Simulation summary

MoPt2 (Immm, no. 71), (110) top surface, current in that plane and perpendicular to [1-11], single crystal with fully diffuse surfaces by PBEsol + a Boltzmann size-effect model (remark: not checked against measurements; its bulk resistivity comes from a calculation that missed its lab check; the lattice has imaginary phonons at 295 K in one or more functionals) → square-wire resistivity at 295 K (5 nm wide) 38.5 μΩ cm, square-wire resistivity at 295 K (10 nm wide) 27.8 μΩ cm, square-wire resistivity at 295 K (20 nm wide) 22.4 μΩ cm
the gas-phase ion-pair formation e⁻ + CFCl2I → CFCl2⁺ + I⁻ + e⁻ by ωB97M-V//ωB97X-D3(BJ) (remark: not checked against measurements) → thermochemical threshold energy at 0 K 6.98 eV
Si–O bond-breaking step in the wet etching of SiO2 (modeled by the SiF3-OSiH3 cluster) by aqueous HF with H3PO4, 3 further explicit waters, etchant at 1 mol/L, its parts already together, associative path by ωB97M-V/SMD//B3LYP-D4 (remark: this method missed its lab check) → electronic energy of the reactant complex relative to the separated reactants -23.8 kJ/mol, electronic energy of the first transition state relative to the separated reactants (Si-F forms and H transfer) -11.2 kJ/mol, electronic energy of the first intermediate relative to the separated reactants (adduct) -62.8 kJ/mol, electronic energy of the second transition state relative to the separated reactants (Si-O forms) -43.2 kJ/mol, electronic energy of the second intermediate relative to the separated reactants (adduct) -62.4 kJ/mol, electronic energy of the third transition state relative to the separated reactants (2 H transfers) -58.7 kJ/mol
amorphous Si3N4 with 4.3 NH2 and 4.3 NH per nm², reaction N-H* + Hf(NMe2)4 → N-Hf(NMe2)3* + HNMe2 (Hf(NMe2)4 = tetrakis(dimethylamido)hafnium) at a full inhibitor layer of trichloro(propyl)silane (bound by Si(nPr)Cl3 + H* → SiC3H7Cl2* + HCl; 2.6 per nm²), 1.16 nm² cell, gas at 10 Pa by transition-state theory on ωB97M-V//r²SCAN+rVV10 (remark: not checked against measurements; an unconfirmed saddle; its edge-sharing tetrahedra may be unusually reactive; one patch of a glass that a learned potential made; the slab has a lower form; with estimated vibrations) → Arrhenius activation energy of the reaction from the adsorbed state (250 °C) 2.47 eV, log10 of the rate constant of the reaction from the adsorbed state in s⁻¹ (250 °C) -15.2, log10 of the reverse rate constant in s⁻¹ (250 °C) 6.8, log10 of the reaction probability per collision (250 °C) -26.4
alpha-Al2O3, Cl_{i} migration, path: the lowest for long-range travel, charge +1 by r2SCAN meta-GGA (remark: a rival form or path lies close; not checked against measurements) → lowest principal value of the saddle's elastic dipole less the ground state's orientation average (positive if it expands the crystal) -16.7 eV, middle principal value of the saddle's elastic dipole less the ground state's orientation average (positive if it expands the crystal) -2.9 eV, highest principal value of the saddle's elastic dipole less the ground state's orientation average (positive if it expands the crystal) 13.2 eV
monolayer of MoS2, then modified (S replaced by O: 0.7 per nm²), recoil ejection of O from the surface, kick along the outward normal to the O atom, which has 3 O-Mo bonds to the surface and lies 0.54 Å below the highest atom, 1.40 nm² cell at 0 K by HSE06 on r²SCAN geometries (remark: not checked against measurements) → frozen-atom removal energy (to take neutral O far away with every atom frozen) 6.64 eV
a-SiO2 with OH coverage of 4.1 nm⁻², adsorbed product of the step O-H* + Si(nPr)Cl3 → O-SiCl3* + C3H8, coverage 0.69 per nm² by r²SCAN on r²SCAN+rVV10 geometries (remark: one small patch, and a learned potential made the glass; the surface is metastable, as it has a lower form; the product may have lower forms) → shift of the vacuum level by the adsorbate (relative to the adsorbate-free surface) 0.22 eV
gas-phase reaction InH2(OEt) → InH3 + MeCHO by transition-state theory on PBE0-D3(BJ) (remark: not checked against measurements; the saddle lies below the separated products) → log10 of the high-pressure rate constant in s⁻¹ (200 °C) 1.3, log10 of the high-pressure rate constant in s⁻¹ (300 °C) 3.4, log10 of the high-pressure rate constant in s⁻¹ (400 °C) 4.8
amorphous InGaZnO4 cooled from the melt at 270 K/ps, H atom (of a hydroxyl; nearest O at 0.978 and 1.89 Å; its O has In at 2.15 Å (which has 5 O), In at 2.18 Å (6 O), In at 2.43 Å (7 O)) at interstitial H (charge +1; as a hydroxyl; nearest metals In at 2.6 Å, In at 2.7 Å, In at 2.8 Å, Ga at 2.8 Å and Zn at 2.9 Å) by r2SCAN meta-GGA (remark: such values missed their lab check, which had only other elements; a learned potential made the glass; includes a lasting rearrangement of the glass) → quadrupole coupling C_Q of ²H 0.256 MHz, field-gradient asymmetry η 0.04
bare buckled-dimer Si(100)-p(2×2) surface, band of the skeletal bend at N bonded to two C, Hf and Si (mixed with the skeletal bend at Si bonded to N and three Si; Hf-N stretch of N bonded to two C, Hf and Si; one mode per cell) at the reacting site after the step Hf(NEtMe)4 → Hf(NEtMe)3* + NEtMe*, 1.2 nm² cell by DFT (PBEsol) (remark: the product may have lower forms) → harmonic wavenumber 478 cm-1
gas-phase dissociation MoO2Cl(OtBu) → MoO2(OtBu) + Cl by ωB97M-V//ωB97X-D3(BJ) (remark: not checked against measurements) → bond dissociation energy at 0 K 4.23 eV
gaseous Al2(C7H10F6NO2)2(Me)4 in the saturated vapor over solid Al2(C7H10F6NO2)2(Me)4 (C7H10F6NO2 has SMILES COCCNCC([O-])(C(F)(F)F)C(F)(F)F), molecular crystal, space group P21/c, 2 formula units per primitive cell, hypothetical packing copied from the In analogue by r²SCAN-D4//rev-vdW-DF2 (remark: the same calculation in rev-vdW-DF2 missed its lab check on differences between like compounds; melting and decomposition are ignored; this method overstates metal-organics' vapor pressures, on average over tenfold) → mole fraction (at the temperature where the vapor pressure is 1 Torr) 9.8e-08
Al(acac)(CH3) adsorbed on Rh(111), acac: acetylacetonate by rev-vdW-DF2 → longest C-O bond length within the adsorbate 1.40 Å
bare W(110), reaction Mo(cht)(CO)3 → C10H7MoO3* + H* (by C-H scission; Mo(cht)(CO)3 = tricarbonyl(cycloheptatriene)molybdenum) at a full inhibitor layer of acetylacetone (enol) (bound by Hacac → C5H7O2* + ½ H2; 2.7 per nm²), less one molecule per cell,, 1.48 nm² cell by r²SCAN+rVV10 → Bader charge of the reacting W atom at the transition state 0.31 e, Bader charge of the reacting C atom at the transition state -0.40 e, Bader charge of the reacting H atom at the transition state -0.11 e
pair of neutral Rh and Bi atoms in vacuum, lowest electronic state found, classical scattering by the repulsive part of the potential, Rh striking Bi at rest, by laboratory energy by scalar-relativistic r²SCAN (remark: not checked against measurements) → nuclear stopping cross section (at 149 eV) 380 eV Å², nuclear stopping cross section (at 448 eV) 751 eV Å², nuclear stopping cross section (at 1492 eV) 1440 eV Å², nuclear stopping cross section (at 4477 eV) 2420 eV Å²
single Na atom on a freestanding hexagonal-phase SiO2 bilayer, pristine by rev-vdW-DF2 on r²SCAN+rVV10 geometries (remark: not checked against measurements) → barrier to pass through the sheet from where it lands 0.75 eV
hcp Ru(0001) / about 7 Å of melt-quenched RuO2 / hcp Ru(0001) junction, the lowest in energy of 3 small samples, listed from the bottom up, close-packed rows parallel by DFT (PBEsol) (remark: the same calculation in r2SCAN missed its lab check; a learned potential made the glass; the film has reacted with the leads) → rigid work of separation (at the weakest rigid cut) 2.61 J/m², relaxed work of separation (at the weakest rigid cut) 1.86 J/m², rigid work of separation (between the lower Ru and the RuO2) 5.38 J/m², rigid work of separation (between the RuO2 and the upper Ru) 5.45 J/m²
clean Mo(110) surface, N atom (in C6H6N; bonded to H and C, and to 2 Mo of the surface) of the adsorbed product of the step aniline → NHPh* + H* (aniline dissociates at a bond to H), coverage 0.89 per nm² by RPBE ΔSCF on r²SCAN+rVV10 geometries (remark: its lab check passed, but had no case like this; the product may have lower forms) → core-level N 1s binding energy (from the Fermi level, calibrated to one measured line) 398.50 eV
gaseous Au(CO), name: carbonylgold by ωB97M-V//ωB97X-D3(BJ) (remark: not checked against measurements) → vertical ionization energy 7.68 eV, adiabatic ionization energy 7.33 eV, vertical electron affinity 1.15 eV, adiabatic electron affinity 1.53 eV
superlattice of alternating rutile TiO2 and GeO2 layers in the (100) orientation, 5 and 1 cation planes in turn, stress-free, space group P2/m, the ideal rutile cell's axes by DFT-LDA (remark: not checked against measurements) → lattice constant a 4.534 Å, lattice constant b 4.527 Å, lattice constant c 2.906 Å, volume per formula unit 29.82 Å³, largest deviation of a cell angle from 90° 0.2 degrees
dissociative ionization of gaseous Mo(C2H4)(CO)2 to Mo(C2H4)(CO)⁺ + CO + 2e⁻ by electron impact by PBE0-D3(BJ)//ωB97X-D3(BJ) (remark: not checked against measurements; a ground state's spin is unsure) → thermochemical threshold energy at 0 K 8.82 eV
an adlayer of C6H6 on Si-terminated tetragonal MoSi2(112), 1.65 nm² cell by RPBE//rev-vdW-DF2 (remark: not checked against measurements; at best metastable in rev-vdW-DF2) → mean adsorption energy per adsorbate (negative if bound) (2.4 per nm²) 0.67 eV
W5Si3 (I4/mcm), W on Si's site, site of multiplicity 8 and symmetry m.2m by PBEsol + dilute-defect thermodynamics with r²SCAN vibrations (remark: not checked against measurements) → log10 of the equilibrium concentration per lattice site at 400 °C (stoichiometric crystal) -5.7, log10 of the equilibrium concentration per lattice site at 400 °C (0.2 at.% excess Si) -11.6, log10 of the equilibrium concentration per lattice site at 400 °C (0.2 at.% excess W) -2.7
zinc-blende InP (F-43m), As on P's site, neutral, 1e20 defects/cm³ by r²SCAN + T-matrix and Boltzmann transport (remark: this method missed its lab check) → reduction of the lattice thermal conductivity at 300 K 34 %, added thermal resistivity at 300 K 8.1 m K/kW
Pca2₁ HfO2 with 9.38% Ti on the cation sites, stress-free, one quasi-random Hf29Ti3O64 cell by r²SCAN+rVV10 → mean Born effective charge of Ti 5.23 e, mean Born effective charge of Hf 5.24 e, mean Born effective charge of O -2.62 e
Al3Sc (Pm-3m, no. 221), Pd_Sc at the (111) APB, with a shift of 1/2[1-10] by r²SCAN (VASP) → Bader charge of Pd (on the site nearest the fault plane) -2.0 e, shortest Pd-Al distance (on the site nearest the fault plane) 2.588 Å, displacement of Pd off its site (on the site nearest the fault plane) 0.35 Å, Bader charge of Pd (far from the fault) -2.2 e, shortest Pd-Al distance (far from the fault) 2.521 Å, displacement of Pd off its site (far from the fault) 0.62 Å
Si-O bond breaking by aqueous HF etchant in a Si(OH)3-OB(OH)2 cluster model of BSG (borosilicate glass), 3 further explicit waters, etchant at 1 mol/L, an alternative to the lowest path found, associative path by r²SCAN-D4/SMD//B3LYP-D4 (remark: this method missed its lab check) → Gibbs energy barrier at 25 °C (largest rise from the reactants or any minimum reached first) 58.0 kJ/mol
Ru(0001) surface with a 1/4 ML p(2×2) oxygen adlayer in hcp hollow sites, C atom (in C11H13Hf; bonded to H, 2 C and Hf; one of 10 alike) of reacted HfCp2Me2 (split into C11H13Hf (on O) and CH3 (on Ru)), coverage 0.99 per nm² by PBEsol ΔSCF on r²SCAN+rVV10 geometries (remark: not checked against measurements; other products may be lower) → core-level C 1s binding-energy shift (relative to C bonded to H, 2 C and Hf in gaseous HfCp2Me2, after adding the adsorbate-free surface's work function) -0.24 eV
amorphous In-Ga-O with In:Ga = 3:1, Ga atom (bonded to 4 O at 1.78 to 1.90 Å), defect-free, quenched sample 4 by LAK on r²SCAN geometries (remark: such values missed their lab check; a learned potential made the glass) → quadrupole coupling C_Q of ⁷¹Ga -18.7 MHz
RuO4 adsorbate on a bare m-HfO2(-111) slab, coverage 0.76 per nm², intact by r²SCAN+rVV10 (remark: the gap nearly closes, so it's sensitive to the cell and method) → shortest bond from adsorbate O to surface Hf 2.31 Å, shortest bond from adsorbate Ru to surface O 2.21 Å, largest change in Ru-O bond length on adsorption 0.052 Å
tetragonal HfO2:La,Mo (P42/nmc, 6.25% La and 3.12% Mo relative to all cations), stress-free, one quasi-random Hf29La2MoO64 cell by DFT-LDA (remark: not checked against measurements; the tetragonal cell is distorted, and is tetragonal only on average) → shortest edge of the pseudocubic cell 5.065 Å, middle edge of the pseudocubic cell 5.085 Å, longest edge of the pseudocubic cell 5.089 Å
Nb (Im-3m, no. 229), hop of a single W impurity into an adjacent Nb vacancy, 2.86 Å jump with fractional vector 0.5, 0.5, 0.5 by r2SCAN meta-GGA (remark: not checked against measurements) → energy barrier 1.16 eV